DFT results

| Compound | Symmetry | System | Theory | Magnetic moment [μB/atom] |
|---|---|---|---|---|
| Hf2ZrCr2Si3 | Cmcm | - | PBE | 0.00 |
| FeMn | Pm-3m, no. 221 | -1.5% uniaxial strain parallel to [111] | WC | 1.49 |
| MnCd$_3$As$_2$I$_2$ | P3m1, no. 156 | (0001)-layered antiferromagnetic order | HSE06 | 0.00 |
| Cs3MnCu2F9 | P4/mmm | - | r2SCAN | 0.20 |